DFT results

| Formula | Symmetry | System | Theory | Result |
|---|---|---|---|---|
| In2BiSbSe4 | P2/m | - | PET-OMAD-S (machine-learned potential) | frequency of the lowest Γ-point optical mode (negative values denote imaginary frequencies) 40.96 cm⁻¹ |
| mercury telluride | P42/mnm, no. 136 | +1.5% biaxial (001) strain at constant perpendicular cell length | optPBE-vdW | frequency of the lowest Γ-point optical mode (negative values denote imaginary frequencies) -25.22 cm⁻¹ |
| CuGaCl4 | I-4, no. 82 | biaxial ε∥ = -2%, (001) plane | PBEsol | frequency of the lowest Γ-point optical mode (negative values denote imaginary frequencies) 56.03 cm⁻¹; mean clamped-ion dielectric constant 3.461; direction-averaged n(0) 1.860; double refraction (ne − no) 0.092 |
| τ-manganese aluminum | P4/mmm, no. 123 | +1% uniaxial deformation along [100] | PBEsol | frequency of the lowest Γ-point optical mode (negative values denote imaginary frequencies) 297.9 cm⁻¹ |
| ZrMoSeTe3 | P3m1, no. 156 | - | r²SCAN+rVV10 | frequency of the lowest Γ-point optical mode (negative values denote imaginary frequencies) 20.04 cm⁻¹ |
| SnAuAgIn | I-4m2 | - | HSE06 | frequency of the lowest Γ-point optical mode (negative values denote imaginary frequencies) 43.16 cm⁻¹ |
| K2PbHfTe4 | P2/m | at 1.5 GPa | r²SCAN | frequency of the lowest Γ-point optical mode (negative values denote imaginary frequencies) 39.07 cm⁻¹ |
| KAlO2 | Pna21 | - | r²SCAN | frequency of the lowest Γ-point optical mode (negative values denote imaginary frequencies) 65.18 cm⁻¹ |